Calculated properties

When the neutral He$_{i}$ defect in intermetallic Ta$_{3}$Nb$_{2}$Au (space group P4/mmm) (24 atoms per supercell, pure elements as reference) is calculated with mBEEF (remark: doubtful: it includes the strain energy of another functional's geometry), the defect formation enthalpy ΔH$_{f}$ is 3.3 eV. When the neutral V$_{Ag}$ defect (site 3 of 3) in intermetallic Ag$_{5}$Al (space group Cmmm) (36-atom supercell, Ag-rich conditions) is calculated with BEEF-vdW (remark: doubtful: it includes the strain energy of another functional's geometry), the defect formation enthalpy ΔH$_{f}$ is 0.5 eV. When the neutral Li$_{i}$ defect in ordered CaSn$_{0.5}$Ge$_{0.5}$Se$_{2}$ (space group P2/m) (32 atoms per supercell, pure elements as reference) is calculated with PBEsol, the defect formation enthalpy ΔH$_{f}$ is 0.1 eV. When the neutral V$_{Al}$ defect in intermetallic RuCuAl$_{4}$ (space group I4/mmm) (24 atoms per supercell, pure elements as reference) is calculated with HSE06 (remark: doubtful: it includes the strain energy of another functional's geometry), the defect formation enthalpy ΔH$_{f}$ is 1.3 eV. We ran SevenNet-0 (machine-learned potential) on the neutral Li$_{i}$ defect in magnesium bismuth oxide (MgBiO$_{3}$) (space group R-3) (70 atoms per supercell, pure elements as reference) and found that its defect formation enthalpy ΔH$_{f}$ is -2.6 eV. We ran PBEsol on the neutral V$_{Li}$ defect in a sheet of Li$_{2}$TeI$_{6}$ (63 atoms per supercell, pure elements as reference) and found that its defect formation enthalpy ΔH$_{f}$ is 3.5 eV. We ran PBEsol on the neutral V$_{Cu}$ defect in intermetallic PdAu$_{3}$Cu$_{2}$In$_{3}$ (space group P-62m) (27 atoms per supercell, pure elements as reference) and found that its defect formation enthalpy ΔH$_{f}$ is -0.1 eV. When the neutral V$_{Sr}$ defect in intermetallic Sr$_{3}$RhIn$_{3}$Sn$_{2}$ (space group P31m) (27 atoms per supercell, pure elements as reference) is calculated with r2SCAN+SOC (remark: doubtful: it includes the strain energy of another functional's geometry), the defect formation enthalpy ΔH$_{f}$ is 3.1 eV.